CoNbTi₄ (P4/mmm, #123) by DFT (r2SCAN) → lowest zone-center optical phonon frequency (negative if imaginary) 91.06 cm-1